Formula  Symmetry  Method  Remark  E_form [eV/atom]
orthorhombic Ag-Cu-Al compound AgCuAl2  No. 47  HSE06  doubtful: it includes the strain energy of another functional's geometry  -0.1
tetragonal Sc-Pd-Ga compound ScPd2Ga  No. 123  optB88-vdW  -  -0.8
tetragonal scandium zirconium vanadium antimonide ScZrV2Sb2  No. 107  LDA  -  -0.5
tetragonal Ti-Pd-Sn compound TiPd2Sn  No. 139  PET-MAD-S 1.6 (machine-learned potential)  -  -0.6
V2SSe2Te  P3m1  LDA  doubtful  -0.7
Y2AlGaO6  P21/c  HSE06  -  -3.2
cubic BaTeF6  No. 225  WC  -  -2.7
tetragonal La-Hf-Ir compound LaHfIr2  No. 123  LDA  -  -0.8
tetragonal Ca-Ga compound CaGa6  No. 123  PET-MAD-S 1.6 (machine-learned potential)  -  -0.3
CdZnS2  Cm  optB86b-vdW  doubtful: it includes the strain energy of another functional's geometry  -0.8
orthorhombic scandium hafnium nitride Sc2HfN3  No. 71  r2SCAN  -  -2.2
tetragonal Zr-Ru-Pd-Ga compound ZrRuPdGa  No. 119  rSCAN  -  -0.7